DFT results

A neutral Cu vacancy (next to 9 Cu and 3 Ge) in Cu5Ge (R32) (24-atom cell) was studied in DFT (r2SCAN), where its avg. 1NN radial relaxation around the defect (+ outward, − inward) equals -0.030 Å and its maximum atomic displacement in the host lattice equals 0.066 Å.
Within hybrid DFT (HSE06), a neutral copper interstitial (Cuᵢ) in Bi₄SbSc₅ (Immm) (30-atom supercell) is found to have an electronic density of states near the Fermi level (within about 0.4 eV) of 0.166 states/eV per atom.
Within DFT (PBEsol), the AgCs₂F₆Rh (110) surface (Fm-3m) (12.4 Å thick film) is found to have a VBM depth below vacuum of 4.97 eV.
Within MACE-MPA-0 (machine-learned potential), the (10-10) surface of Zr6VGa2 (P-62m) (13.0 Å film) is found to have a specific surface energy of 1.54 J m-2.
the AuCo₂Cu₃Sn₆ (11-20) surface (P312) (10.6 Å thick film) was studied in AM05, where its electronic density of states near the Fermi level (within about 0.2 eV) equals 0.695 states/eV per atom.
AlGaPtSc (Cmc2₁) was studied in DFT (PBEsol), where its formation energy from the elements equals -0.95 eV per atom.
the MnNi₂Sc₃ (110) surface (P4/mmm) (4.4 Å thick film) was studied in DFT (PBEsol), where its magnetization M equals 0.36 Bohr magnetons per atom.
Mn2ZnAl (P4/mmm) was studied in DFT (r2SCAN), where its unit cell dimension a equals 3.848 Å, its lattice parameter c equals 3.680 Å, its density equals 6.163 g/cm3, its nearest-neighbor distance averaged over all atoms equals 2.662 Å and its Mn–neighbour distance averaged over the 12 closest atoms equals 2.682 Å.